Computed values

With DFT-PBEsol, we obtain for the band of the wag of CH2 bonded to C and Ru (the higher in wavenumber of 2 such; one mode per cell) at the reacting site after the step O-H* + Ru(EtCp)(dmpd) → O-Ru(dmpd)* + EtCpH (dmpd = 2,4-dimethylpentadienyl) on (101)-oriented alpha-cristobalite SiO₂ with 4.9 Q3 Si-OH surface sites per nm² (A_cell = 1.6 nm²) (remark: not checked against measurements; the product may have lower forms; rough, from few k-points) an infrared band strength per cell, summed over the two in-plane axes of 63 km/mol.